Computed values

FrNaSO4 (P21/m) by r²SCAN -> electron effective mass m* 0.46 m0
HoMoO₄Cl (C2/m, No. 12) by r²SCAN -> electron effective mass m* 1.50 m0
CsRbAl₂Br₈ (R3̄, No. 148) by r²SCAN+rVV10 -> electron effective mass m* 0.39 m0
Lu₃BiSn₄O₁₄ (R3̄m, No. 166) by r²SCAN -> electron effective mass m* 0.51 m0
LaBiSe₃ (Pnma, No. 62) by r²SCAN+rVV10 -> electron effective mass m* 1.10 m0
K3PdHS2O6Cl2 (Cmc21) by r²SCAN -> electron effective mass m* 1.70 m0
Cs₃WF₆ (P4/mnc, No. 128) by r²SCAN+U -> electron effective mass m* 0.47 m0
SrAu₂SnSe₄ (I222, No. 23) by r²SCAN+rVV10 -> electron effective mass m* 0.42 m0